Simulation summary

We ran r2SCAN+U on triclinic KCr₂SnO₈ (P1) and found that its calculated energy gap is 0.56 eV.
When tetragonal Rb₂HfBrCl₅ (I4mm) is calculated with HSE06, the calculated energy gap is 4.90 eV.